DFT results

crystal  symmetry  system  theory  remark  change in work of separation per S solute atom vs. the undoped crystal, without surface relaxation [eV]  rigid-block cohesive strength estimated at the separation of maximum traction in r2SCAN [GPa]  relative change in cohesive strength vs. the pure crystal (estimated at the r2SCAN peak-stress separation) [%]
Ru  P63/mmc  cleavage through a sheet of S on Ru sites in the (0001) plane, 3.95 S per nm² or 1 per 4 primitive cells of the plane, neutral cell, cut between atomic planes 2.13 Å apart  PBEsol on rescaled r²SCAN geometries  not checked against measurements  -2.32  32.5  -22.7